Computed values

r2SCAN predicts that PtNi2Sc2 in P4/mbm has a platinum electric field gradient (Vzz) of 25.4 ×10²¹ V/m² and a Pt-site field-gradient asymmetry parameter of 0.00.
r2SCAN gives PtNb2Ti3 in Cmmm a platinum electric field gradient (Vzz) of -12.4 ×10²¹ V/m² and a Pt-site field-gradient asymmetry parameter of 0.02.
r2SCAN gives AuBaGe in P-6m2 a gold electric field gradient (Vzz) of 29.7 ×10²¹ V/m² and an Au-site field-gradient asymmetry parameter of 0.00.
r2SCAN predicts that PtRh3Ca2Ge4 in P-4m2 has a platinum electric field gradient (Vzz) of 9.31 ×10²¹ V/m² and a Pt-site field-gradient asymmetry parameter of 0.00.
r2SCAN predicts that Ir3MnBa2O12 in R-3m has an iridium electric field gradient (Vzz) of -23.9 ×10²¹ V/m², an Ir-site field-gradient asymmetry parameter of 0.31, a modulus of the iridium nuclear quadrupole coupling e²Qq/h of 472 MHz and a highest-frequency Ir NQR line of 240 MHz.
r2SCAN predicts that Au2IrBa8 in C2/m has an iridium electric field gradient (Vzz) of -2.41 ×10²¹ V/m², an Ir-site field-gradient asymmetry parameter of 0.57, a modulus of the iridium nuclear quadrupole coupling e²Qq/h of 47.5 MHz, a highest-frequency Ir NQR line of 25.0 MHz, a gold electric field gradient (Vzz) of 2.96 ×10²¹ V/m² and an Au-site field-gradient asymmetry parameter of 0.27.
r2SCAN predicts that La6AuIn3 in Pnnm has a gold electric field gradient (Vzz) of 49.1 ×10²¹ V/m², an Au-site field-gradient asymmetry parameter of 0.02, a modulus of the gold nuclear quadrupole coupling e²Qq/h of 650 MHz and a highest-frequency Au NQR line of 325 MHz.
r2SCAN predicts that TbIrGe in Pnma has an iridium electric field gradient (Vzz) of 13.9 ×10²¹ V/m², an Ir-site field-gradient asymmetry parameter of 0.86, a modulus of the iridium nuclear quadrupole coupling e²Qq/h of 275 MHz and a highest-frequency Ir NQR line of 153 MHz.
r2SCAN predicts that IrGa5 in I4/mcm has an iridium electric field gradient (Vzz) of -3.89 ×10²¹ V/m², an Ir-site field-gradient asymmetry parameter of 0.00, a modulus of the iridium nuclear quadrupole coupling e²Qq/h of 76.7 MHz and a highest-frequency Ir NQR line of 38.3 MHz.
r2SCAN predicts that In2PtNi2Sc5 in P4/mbm has a platinum electric field gradient (Vzz) of 9.14 ×10²¹ V/m² and a Pt-site field-gradient asymmetry parameter of 0.00.
r2SCAN predicts that In2Pt2Sr in I4/mmm has a platinum electric field gradient (Vzz) of -15.0 ×10²¹ V/m² and a Pt-site field-gradient asymmetry parameter of 0.00.
r2SCAN predicts that TaNi2Pt in Cmcm has a platinum electric field gradient (Vzz) of 8.03 ×10²¹ V/m² and a Pt-site field-gradient asymmetry parameter of 0.02.
r2SCAN predicts that α-OsP4 has an osmium electric field gradient (Vzz) of 27.9 ×10²¹ V/m², an Os-site field-gradient asymmetry parameter of 0.44, a modulus of the osmium nuclear quadrupole coupling e²Qq/h of 580 MHz and a highest-frequency Os NQR line of 299 MHz.
r2SCAN predicts that Ir3Rh2Y in P6/mmm has a rhodium electric field gradient (Vzz) of -2.60 ×10²¹ V/m², an iridium electric field gradient (Vzz) of -10.0 ×10²¹ V/m² and an Ir-site field-gradient asymmetry parameter of 0.49.
r²SCAN+U gives IrCuF6 in P-1 an iridium electric field gradient (Vzz) of -33.9 ×10²¹ V/m² and an Ir-site field-gradient asymmetry parameter of 0.23.
r2SCAN gives ScIrGa4Al in P4/mmm an iridium electric field gradient (Vzz) of 5.47 ×10²¹ V/m² and an Ir-site field-gradient asymmetry parameter of 0.00.